First-principles data

SiHI2 adsorbed on Si-terminated CoSi2(111) precovered with 2.7 Me-amd per nm², 1.49 nm² cell, Me-amd: N,N'-dimethylacetamidinate | r2SCAN+rVV10//rev-vdW-DF2 (remark: the same calculation in rev-vdW-DF2 missed its lab check on clean surfaces; the layer rearranges into a higher form than its reference, and a lower one may exist; the layer has a lower arrangement that the search missed) | formation energy (against HI(g), SiH4(g) and H2(g)) -2.42 eV